{"compound": "AsLiMn(100)", "space_group": "P4/nmm", "system": "9.6 Å film", "method": "PBEsol", "remark": "not the ground state", "electronic DOS in a window of about ±0.2 eV centered on the Fermi energy [states/eV per atom]": 0.494, "spin polarization P close to the Fermi level [%]": -7.28, "highest spin magnetic moment among all atomic sites [Bohr magnetons]": 2.843}
{"compound": "PdRuSi4(11-20)", "space_group": "R-3m", "system": "6.1 Å film", "method": "PBEsol", "electronic DOS in a window of about ±0.2 eV centered on the Fermi energy [states/eV per atom]": 0.443}
{"compound": "GeSnC2", "space_group": "R3m", "system": "(11-20) surface, 3.4 Å film", "method": "PBE", "electronic DOS in a window of about ±0.2 eV centered on the Fermi energy [states/eV per atom]": 0.402}
{"compound": "AlNi", "system": "film with its surfaces parallel to the (110) planes, about 8 Å thick, with Ga for the outermost Al", "method": "PBEsol", "electronic DOS in a window of about ±0.2 eV centered on the Fermi energy [states/eV per atom]": 0.536}
{"compound": "W5Mo", "space_group": "Cmmm", "method": "PBEsol", "electronic DOS in a window of about ±0.2 eV centered on the Fermi energy [states/eV per atom]": 0.504}
{"compound": "Ga2PSb", "space_group": "R3m", "system": "(11-20) surface, 6.1 Å film", "method": "PBEsol", "remark": "doubtful", "electronic DOS in a window of about ±0.2 eV centered on the Fermi energy [states/eV per atom]": 0.101}
{"compound": "δ′-Al3Li(111)", "space_group": "Pm-3m", "system": "9.3 Å film", "method": "LDA (VWN)", "remark": "doubtful", "electronic DOS in a window of about ±0.2 eV centered on the Fermi energy [states/eV per atom]": 0.397}
{"compound": "Co", "space_group": "Fm-3m", "system": "(001) surface, 15.6 Å film", "method": "rev-vdW-DF2", "electronic DOS in a window of about ±0.2 eV centered on the Fermi energy [states/eV per atom]": 1.185, "spin polarization P close to the Fermi level [%]": -74.60, "highest spin magnetic moment among all atomic sites [Bohr magnetons]": 1.789}
{"compound": "Ti", "system": "(10-10) film, about 13 Å thick", "method": "PW91", "electronic DOS in a window of about ±0.2 eV centered on the Fermi energy [states/eV per atom]": 1.573}
{"compound": "BrCY", "space_group": "C2/m", "system": "2D sheet, 2 layers", "method": "optB86b-vdW", "electronic DOS in a window of about ±0.2 eV centered on the Fermi energy [states/eV per atom]": 0.267}
{"compound": "CrTe4Ti", "space_group": "C2/m", "system": "2D sheet, 2 layers", "method": "LDA", "electronic DOS in a window of about ±0.2 eV centered on the Fermi energy [states/eV per atom]": 0.405, "highest spin magnetic moment among all atomic sites [Bohr magnetons]": 3.033}
{"compound": "NbMo5", "space_group": "Cmmm", "system": "(010) surface, 6.7 Å film", "method": "PBE", "electronic DOS in a window of about ±0.2 eV centered on the Fermi energy [states/eV per atom]": 0.948}
{"compound": "PdSi(110)", "space_group": "P4/nmm", "system": "9.6 Å film", "method": "LDA", "remark": "doubtful", "electronic DOS in a window of about ±0.2 eV centered on the Fermi energy [states/eV per atom]": 0.231}
{"compound": "NbSi4W(001)", "space_group": "I4_1/amd", "system": "4.0 Å film", "method": "r²SCAN", "electronic DOS in a window of about ±0.2 eV centered on the Fermi energy [states/eV per atom]": 0.951}
{"compound": "ordered CdS0.5Se0.5", "space_group": "P4/mmm", "method": "WC", "remark": "doubtful", "electronic DOS in a window of about ±0.2 eV centered on the Fermi energy [states/eV per atom]": 0.115}
{"compound": "LaSi2Ti(100)", "space_group": "Pmn2_1", "system": "7.5 Å film", "method": "PBEsol", "electronic DOS in a window of about ±0.2 eV centered on the Fermi energy [states/eV per atom]": 0.797}
{"compound": "Ge4NiRu", "space_group": "R-3m", "method": "PBE", "electronic DOS in a window of about ±0.2 eV centered on the Fermi energy [states/eV per atom]": 0.480}
{"compound": "BaMnCoAs2", "space_group": "I-4m2", "system": "(100) surface, 6.0 Å film", "method": "PBE", "electronic DOS in a window of about ±0.2 eV centered on the Fermi energy [states/eV per atom]": 0.640, "spin polarization P close to the Fermi level [%]": -7.50, "highest spin magnetic moment among all atomic sites [Bohr magnetons]": 3.383}
{"compound": "orthorhombic PdSn(100)", "system": "6.1 Å film", "method": "PBEsol", "remark": "doubtful", "electronic DOS in a window of about ±0.2 eV centered on the Fermi energy [states/eV per atom]": 0.542}
{"compound": "Th3Y(111)", "space_group": "Pm-3m", "system": "8.6 Å film", "method": "r²SCAN", "electronic DOS in a window of about ±0.2 eV centered on the Fermi energy [states/eV per atom]": 1.431}
{"compound": "C14 TaCo2", "space_group": "P63/mmc", "system": "(10-10) surface, 4.1 Å film", "method": "PBE", "electronic DOS in a window of about ±0.2 eV centered on the Fermi energy [states/eV per atom]": 1.249, "spin polarization P close to the Fermi level [%]": -6.99, "highest spin magnetic moment among all atomic sites [Bohr magnetons]": 0.900}
{"compound": "AuCuSn2(10-10)", "space_group": "P-3m1", "system": "7.3 Å film", "method": "r²SCAN+rVV10+SOC", "electronic DOS in a window of about ±0.2 eV centered on the Fermi energy [states/eV per atom]": 0.508}
{"compound": "CSTl2V(11-20)", "space_group": "P-6m2", "system": "6.8 Å film", "method": "r²SCAN+rVV10", "electronic DOS in a window of about ±0.2 eV centered on the Fermi energy [states/eV per atom]": 0.411, "spin polarization P close to the Fermi level [%]": 83.70}
{"compound": "L12 AuCu3(111)", "system": "8.6 Å film", "method": "PBEsol", "electronic DOS in a window of about ±0.2 eV centered on the Fermi energy [states/eV per atom]": 0.299}